DFT results

With DFT-r2SCAN, we obtain for NiAg4Sn (C2/m, no. 12) a Ni-site bond length averaged over the 12 nearest neighbours of 2.877 Å.